Simulation summary

| Crystal | Symmetry | System | Functional | Mean atomic volume [Å³/atom] |
|---|---|---|---|---|
| Hf<sub>2</sub>Nb<sub>2</sub>C<sub>2</sub>SeS | P3m1 | 2 + 2 superlattice | DFT-PBEsol | 14.3 |
| CaPbP<sub>2</sub> | I-42d | - | rSCAN | 29.4 |
| Hf<sub>2</sub>Zr<sub>2</sub>C | P4/mmm | 1 + 1 superlattice | PET-OMAD-S (machine-learned potential) | 18.8 |
| TiNb | P-6m2 | 3 + 3 superlattice | MS-B86bl | 17.9 |
| ZrTiSe2S2 | P21/m | 2 + 2 superlattice | HSE06+D3(BJ) | 20.9 |
| BaSrNi<sub>2</sub>Zn<sub>2</sub>Ge<sub>4</sub> | C222 | - | PET-OMat-S (machine-learned potential) | 19.9 |
| Co<sub>2</sub>GaGe | Fm-3m | - | optPBE-vdW | 12.3 |
| Ti<sub>2</sub>FeRh | Fm-3m | - | WC | 13.7 |